{"compound": "unsupported (001) nanosheet comprising 5 cationic layers of antipolar Pbca-ZrO₂", "system": "indexed on a 10.1 × 5.3 × 5.1 Å cell, bare", "method": "one-shot HSE06 on r2SCAN+rVV10 orbitals and geometries", "remark": "not checked against measurements; the k-mesh can miss a band edge", "E_vac − E_VBM averaged over both surfaces [eV]": 7.75, "EA (average of both surfaces) [eV]": 2.67, "calculated energy band gap (counting any surface states) [eV]": 5.08}
{"compound": "unsupported 5-cation-layer (111) slab cleaved from ferroelectric o-Hf₀.₅Zr₀.₅O₂ (Pca21)", "system": "polar axis c, Hf and Zr in alternate planes, with 4 × (O replaced by NH) on each face per 45 Å² cell", "method": "one-shot HSE06 on r2SCAN+rVV10 orbitals and geometries", "remark": "this method missed its lab check; sensitive to the arrangement of H; the k-mesh can miss a band edge", "ionisation energy from the bulk band edge (polarisation's positive face) [eV]": 5.52, "bulk-referenced ionization potential of the negatively polarized surface [eV]": 7.24}
{"compound": "unsupported 6-cation-layer (010) slab cleaved from ferroelectric o-HfO₂ (Pca21)", "system": "polar axis c, at -3% biaxial strain, bare", "method": "r2SCAN+rVV10", "remark": "the same calculation in HSE06 missed its lab check; the k-mesh can miss a band edge", "IE from the bulk valence band edge (two-face mean) [eV]": 8.13}
{"compound": "substrate-free GeO₂ film (tetragonal rutile, P42/mnm) with (100) orientation and 8 layers of cations", "system": "bare", "method": "r2SCAN+rVV10", "remark": "the same calculation in HSE06 missed its lab check; the k-mesh can miss a band edge", "IE from the bulk valence band edge (two-face mean) [eV]": 8.64}
{"compound": "substrate-free TiO₂ film (tetragonal rutile, P42/mnm) with (110) orientation and 4 layers of cations", "system": "2×1 cell, with 2 HF taken up on each face per 38 Å² cell", "method": "r2SCAN+rVV10", "remark": "the same calculation in HSE06 missed its lab check; sensitive to the arrangement of H; the k-mesh can miss a band edge", "IE from the bulk valence band edge (two-face mean) [eV]": 7.19}